ZnAlBS4 in I-4, No. 82
functional: LDA
volume per atom: 17.8 Å3/atom

Y3Sc2AlN6 in Cmmm
functional: SG4
volume per atom: 12.5 Å3/atom

Mg3ZnGa2Al3 in P-62m
functional: r²SCAN
formation enthalpy: -0.11 eV per atom

LaAuZnGa2 in I-4m2, on the lattice of LaCuZnGa2
functional: LAK
mean density of states in a window of roughly ±0.2 eV centred on EF: 0.317 states/eV per atom